Computed values

Mn + OH dissociation channel of the isolated Mn(OH) molecule / PBE0-D3(BJ)//ωB97X-D3(BJ) (remark: not checked against measurements) / bond dissociation energy at 0 K 3.44 eV
the gas-phase dissociation RhFCl2 → RhCl2 + F / r2SCAN-D4//ωB97X-D3(BJ) (remark: not checked against measurements) / bond dissociation energy at 0 K 3.34 eV